Simulation summary

UCu$_{2}$As$_{2}$ [P$\bar{3}$m1, trigonal] | r²SCAN | average Bader volume per U atom: 20.8 Å³ | average Bader volume per Cu atom: 14.1 Å³ | average Bader volume per As atom: 22.4 Å³
PtGe2 [Pnnm] | r²SCAN | Re(ε) at 633 nm: 11 | imaginary permittivity ε″ at 633 nm: 12
HfTaRu$_{2}$ [Fm$\bar{3}$m, cubic] | r²SCAN | DOS at the Fermi level (SOC included): 0.74 per eV per atom | cohesive energy per atom with spin-orbit coupling (SOC): 7.04 eV per atom
CuRhVS$_{4}$ [Imma, orthorhombic] | r²SCAN | volume: 16.9 Å3/atom
Mg$_{2}$TaN$_{3}$ [C2/c, monoclinic] | r²SCAN | compression modulus: 159 GPa
C$_{6}$H$_{8}$N$_{2}$O$_{2}$S$_{2}$ [P2$_{1}$/c, monoclinic] | r2SCAN+rVV10 | effective mass of electrons: 5.40 m0
Mg$_{3}$Rh$_{3}$Zn [Cmmm, orthorhombic] | r²SCAN | reflectivity for light of wavelength 450 nm: 49 % | reflectivity for light of wavelength 550 nm: 51 % | reflectivity for light of wavelength 633 nm: 54 % | reflectivity for light of wavelength 650 nm: 55 %
Sr$_{4}$Zn$_{2}$AlSi$_{5}$ [P$\bar{6}$m2, hexagonal] | r²SCAN | reflectivity for light of wavelength 450 nm: 37 % | reflectivity for light of wavelength 550 nm: 33 % | reflectivity for light of wavelength 633 nm: 34 % | reflectivity for light of wavelength 650 nm: 36 %
Ti$_{6}$NbIn$_{5}$ [Cmmm, orthorhombic] | r²SCAN | plasma energy ħω_p: 1.91 eV | root-mean-square Fermi velocity: 1.83 ×10⁵ m/s | ρ$_{0λ}$ product: 27.0 ×10⁻¹⁶ Ω m² | ħω_p,min: 1.76 eV | ω$_{p}$,max: 2.14 eV | resistivity × MFP along the best axis: 24.1 ×10⁻¹⁶ Ω m²
C$_{12}$H$_{20}$F$_{2}$GeN$_{2}$O$_{2}$ [C2/c, monoclinic] | r2SCAN+rVV10 | formation energy: -0.40 eV per atom
Ca$_{2}$Mg$_{3}$Pd [R$\bar{3}$m, rhombohedral] | r²SCAN | formation energy: -0.28 eV per atom
C$_{20}$H$_{15}$NO [P$\bar{1}$, triclinic] | r2SCAN+rVV10 | mean Bader charge on carbon atoms: 0.08 e | mean Bader charge on hydrogen atoms: 0.06 e | mean Bader charge on oxygen atoms: -1.22 e | mean Bader charge on nitrogen atoms: -1.37 e